PET-OMat-S (machine-learned potential) run on CNNb2Ti2 [Pm] finished: shear modulus (Hill average) = 85.09 GPa, Young's modulus (Hill average) = 223.4 GPa, Poisson's ratio (Hill average) = 0.313, longitudinal speed of sound in a polycrystal = 7.002 km/s, transverse speed of sound in a polycrystal = 3.655 km/s, elastic Debye temperature = 513.0 K
PET-OMAD-S (machine-learned potential) run on AsB2P [P-4m2] finished: shear modulus (Hill average) = 119.0 GPa, Young's modulus (Hill average) = 280.3 GPa, highest zone-centre vibration of the computed cell = 755.0 cm⁻¹, energy of mixing from BP and BAs in the F-43m structure = 15.97 meV/atom, Poisson's ratio (Hill average) = 0.177, longitudinal speed of sound in a polycrystal = 8.485 km/s
GGA-PBEsol run on CaMgPd2O6 [Amm2] finished: shear modulus (Hill average) = 36.89 GPa, Young's modulus (Hill average) = 102.3 GPa, Poisson's ratio (Hill average) = 0.387, longitudinal speed of sound in a polycrystal = 5.816 km/s, transverse speed of sound in a polycrystal = 2.499 km/s
GGA-PBEsol run on Cd3MgSe3Te3Zn2 [Cm] finished: shear modulus (Hill average) = 16.71 GPa, Young's modulus (Hill average) = 44.74 GPa, highest zone-centre vibration of the computed cell = 238.2 cm⁻¹, energy of mixing from MgCdSeTe and ZnCdSeTe in the R3m structure = -0.381 meV/atom, Poisson's ratio (Hill average) = 0.339, longitudinal speed of sound in a polycrystal = 3.575 km/s
GGA-PBEsol run on CdHg5S2Se4 [P1] finished: shear modulus (Hill average) = 14.83 GPa, Young's modulus (Hill average) = 40.79 GPa, highest zone-centre vibration of the computed cell = 264.6 cm⁻¹, energy of mixing from Cd3SSe2 and Hg3SSe2 in the Cc structure = 0.092 meV/atom, Poisson's ratio (Hill average) = 0.375, longitudinal speed of sound in a polycrystal = 3.138 km/s
MACE-MPA-0 (machine-learned potential) run on H6K2Pd [Fm-3m] finished: shear modulus (Hill average) = 9.41 GPa, Young's modulus (Hill average) = 24.67 GPa, elastic constant C11 = 35.05 GPa, elastic constant C12 = 15.19 GPa, elastic constant C44 = 9.07 GPa, Poisson's ratio (Hill average) = 0.311
PET-OMAD-S (machine-learned potential) run on BiCaCd [I4/mmm] finished: shear modulus (Hill average) = 17.23 GPa, Young's modulus (Hill average) = 45.51 GPa, elastic constant C11 = 64.82 GPa, elastic constant C12 = 42.97 GPa, elastic constant C13 = 20.76 GPa, elastic constant C33 = 82.36 GPa
PET-OMAD-S (machine-learned potential) run on Al3BP3Sb [P3m1] finished: shear modulus (Hill average) = 23.39 GPa, Young's modulus (Hill average) = 63.89 GPa, elastic constant C11 = 110.3 GPa, elastic constant C12 = 59.68 GPa, elastic constant C13 = 48.40 GPa, elastic constant C33 = 194.2 GPa
GGA-PBEsol run on BeGe2MgSb4 [I-4] finished: shear modulus (Hill average) = 24.39 GPa, Young's modulus (Hill average) = 62.90 GPa, elastic constant C11 = 70.89 GPa, elastic constant C12 = 38.97 GPa, elastic constant C13 = 38.03 GPa, elastic constant C33 = 75.88 GPa
PET-OMat-S (machine-learned potential) run on Al3CoNiRu [P3m1] finished: shear modulus (Hill average) = 87.64 GPa, Young's modulus (Hill average) = 225.9 GPa, elastic constant C11 = 317.7 GPa, elastic constant C12 = 118.2 GPa, elastic constant C13 = 96.53 GPa, elastic constant C33 = 348.6 GPa
PET-OMAD-S (machine-learned potential) run on Zr2VC3 [P-3m1] finished: shear modulus (Hill average) = 170.4 GPa, Young's modulus (Hill average) = 414.5 GPa, elastic constant C11 = 463.1 GPa, elastic constant C12 = 125.8 GPa, elastic constant C13 = 144.2 GPa, elastic constant C33 = 439.0 GPa
GGA-PBEsol run on Cd4Hg3MgSe8 [P3m1] finished: shear modulus (Hill average) = 14.16 GPa, Young's modulus (Hill average) = 38.86 GPa, elastic constant C11 = 71.21 GPa, elastic constant C12 = 44.52 GPa, elastic constant C13 = 36.45 GPa, elastic constant C33 = 79.40 GPa